First-principles data

- CsSnH [Ama2, No. 40]: DFT (PBEsol) aggregate shear-wave velocity VS 1.202 km/s, Debye temperature from elastic constants 125.1 K
- Sr4SeTe3 [Cmmm, No. 65]: DFT (PBEsol) aggregate shear-wave velocity VS 2.185 km/s, Debye temperature from elastic constants 221.5 K
- Mg6TaNbN6 [Amm2, No. 38]: PET-OMat-S (machine-learned potential) aggregate shear-wave velocity VS 3.220 km/s, Debye temperature from elastic constants 452.6 K
- CaGd2InS [P4/mmm]: DFT (PBEsol) (remark: not the ground state) aggregate shear-wave velocity VS 2.406 km/s, Debye temperature from elastic constants 261.7 K